NbPd6Sn (P4/mmm) by HSE06 (remark: doubtful: it includes the strain energy of another functional's geometry) -> heat of formation -0.60 eV per atom